1. a-Si3N4 with 4.3 NH2/nm² and 4.3 NH/nm², reaction [C6H4S]H* + RuO4 → [C6H4S]ORuO2(OH)* at a full inhibitor layer of benzenethiol (bound by PhSH + NH2* → C6H5S* + NH3; 3.4 per nm²), less one molecule per cell,, A = 1.16 nm² per cell: r2SCAN+rVV10 (remark: not checked against measurements; its edge-sharing tetrahedra may be unusually reactive; one patch of a glass that a learned potential made; the slab has a lower form) reaction energy from the separated reactants to the adsorbed products -1.56 eV
2. bond cleavage in P2* to give 2 P* at the tetragonal MoSi2(112) surface terminated by Si atoms: rev-vdW-DF2 (remark: not checked against measurements; the surface itself rearranges) reaction energy for separately adsorbed reactants and products -0.23 eV
3. elementary step AlI3* + * → AlI2* + I* on Mo(111): optB88-vdW//rev-vdW-DF2 (remark: this method puts whole depositions too far uphill) reaction energy for separately adsorbed reactants and products -0.61 eV
4. clean W(110), reaction Hf(NO3)4 → HfN4O12* (with its ring open) at a full inhibitor layer of (dimethylamino)trimethylsilane (bound by SiMe3(NMe2) → SiC5H14N* + ½ H2; 2.0 per nm²), A = 1.48 nm² per cell: optB88-vdW//r2SCAN+rVV10 (remark: not checked against measurements; other bonds change too; the inhibitors move aside, over an unknown barrier) reaction energy from the separated reactants to the adsorbed products -8.93 eV
5. AlN(10-10) with Al-NH2 and N-H surface groups, one on each top Al and N atom, reaction N-H* + N-AlEt2* → (N)2AlEt* + C2H6 (later ligand exchange; following N-H* + AlEt3 → N-AlEt2* + C2H6; the grafted Al is bonded to one N and one NH2 of the surface), A = 0.93 nm² per surface cell: rev-vdW-DF2//r2SCAN+rVV10 (remark: not checked against measurements) ΔE_rxn (separated products) 0.59 eV, ΔEr at the best site identified, products at infinite separation 0.02 eV, ΔE_rxn (adsorbed products, before desorption) 0.39 eV, desorption energy of the gaseous product 0.20 eV
6. amorphous SiO2 with 4.1 OH per 100 Å² of surface, reaction [C11H19O2]* + Hf(NMe2)4 → NMe2* + [C11H19O2]Hf(NMe2)3* (Hf(NMe2)4 = tetrakis(dimethylamido)hafnium) at a full inhibitor layer of 2,2,6,6-tetramethyl-3,5-heptanedione (enol) (bound by Hthd + OH* → C11H19O2* + H2O; 1.4 per nm²), less one molecule per cell,, A = 1.45 nm² per cell: HSE06-D3(BJ)//r2SCAN+rVV10 (remark: not checked against measurements; one patch of a glass that a learned potential made; the slab has a lower form) reaction energy from the separated reactants to the adsorbed products 1.07 eV
7. bare Ru(0001), reaction Ta(NMe2)5 → Ta(NMe2)4* + NMe2* (Ta(NMe2)5 = pentakis(dimethylamido)tantalum) at a full inhibitor layer of (dimethylamino)trimethylsilane (bound by SiMe3(NMe2) → SiC5H14N* + ½ H2; 1.9 per nm²), less one molecule per cell,, 1.57 nm² cell: rev-vdW-DF2//r2SCAN+rVV10 (remark: not checked against measurements) reaction energy from the separated reactants to the adsorbed products -0.60 eV
8. reaction SiN(CH3)2* + H* → HN(CH3)2* + Si* on Si-terminated C49-TiSi2(021) (axes a < c < b): r2SCAN+rVV10//rev-vdW-DF2 (remark: not checked against measurements) reaction energy for separately adsorbed reactants and products 0.44 eV
9. the reaction C2* → 2 C* on Ir(211): optB88-vdW//rev-vdW-DF2 (remark: not checked against measurements) reaction energy for separately adsorbed reactants and products 0.02 eV
10. amorphous HfO2 with 6.7 OH per 100 Å² of surface, reaction O-H* + Hf(NO3)4 → O-Hf(NO3)3* + HNO3, A = 1.19 nm² per cell: ωB97M-V//r2SCAN+rVV10 (remark: not checked against measurements; one patch of a glass that a learned potential made) reaction energy from the separated reactants to the adsorbed products -1.90 eV, overall reaction energy, separated reactants to separated products -1.44 eV, desorption energy of the gaseous by-product 0.46 eV
11. reaction Ti(N(CH3)2)2CpN* → Ti(N(CH3)2)CpN* + N(CH3)2* on N/Ti-terminated TiN(100): RPBE//rev-vdW-DF2 (remark: this method puts whole depositions too far uphill) reaction energy for separately adsorbed reactants and products -1.00 eV
12. Langmuir–Hinshelwood step HI(a) + O(a) → OH(a) + I(a) on the Ni-terminated (100) face of delta-phase Ni2Si (cell edges ordered b < a < c): r2SCAN+rVV10//rev-vdW-DF2 (remark: not checked against measurements) reaction energy for separately adsorbed reactants and products -1.72 eV
13. H/4H-SiC(0001) (one H on every first-layer Si), reaction Si-H* + MoO2Cl2 → Si-MoO2Cl* + HCl, A = 0.98 nm² per cell: optB88-vdW//r2SCAN+rVV10 (remark: not checked against measurements; on the hexagonally stacked one of this polytype's two terraces) reaction energy from the separated reactants to the adsorbed products 0.96 eV, overall reaction energy, separated reactants to separated products 1.23 eV, desorption energy of the gaseous by-product 0.27 eV
14. elementary step CH2CHCCH2* + * → CH2CHCCH* + H* on Rh(211): RPBE//rev-vdW-DF2 (remark: not checked against measurements) reaction energy for separately adsorbed reactants and products -0.44 eV
15. Ti(C2H5)(CH3)Cl2* → Ti(CH3)Cl2* + C2H5* on Al-terminated Al3Ti(110): optB88-vdW//rev-vdW-DF2 (remark: this method puts whole depositions too far uphill) reaction energy for separately adsorbed reactants and products 0.25 eV
16. the reaction acac* → CH3CCHC(CH3)O* + O* on Al/Rh-terminated RhAl(110), acac: acetylacetonate: RPBE//rev-vdW-DF2 (remark: not checked against measurements) reaction energy for separately adsorbed reactants and products -0.15 eV